Q: What does DFT-r2SCAN give for hafnium silicate with an OsTi metal gate (remark: a learned potential made the glass)?
A: The electrode work function (WF) after interface cleavage is 3.28 eV and the unrelaxed W_sep is 2.30 J m⁻².

Task: estimate the DFT-r2SCAN result for Nd3Pt2Al7 (space group R-3m).
Answer: D_calc 7.08 g/cc and Fermi-level density of states 0.441 per eV per atom